Calculated properties

Si, nitrogen at a substitutional site next to tin at a substitutional site, charge +1, C3v symmetry, atom: the defect's N, with 3 Si and 1 Sn as neighbours
functional: r2SCAN
remark: may depend on the cell's size and k-points
on-site force constant along the stiffest axis (all other atoms fixed): 11.3 eV/Å²
middle eigenvalue of the on-site force-constant matrix with all other atoms held fixed: 11.1 eV/Å²
on-site IFC (softest axis, other atoms fixed): 8.04 eV/Å²